First-principles data

[r2SCAN molecular dynamics] β-Si3N4(0001) with 6.0 OH and 6.0 NH per nm², one impact of a neutral 50 eV Ar atom, incident along the normal, aimed at a point 0.1 Å from the highest Si atom, on a line that passes 0.96 Å from O 1.2 Å above the top and 1.84 Å from H 1.1 Å above the top, slab at 0 K (remark: not checked against measurements; one trajectory, not a mean): broken-bond count in the slab among the atoms that remain, after relaxation = 0.00, post-relaxation number of new bonds between the remaining slab atoms = 0.00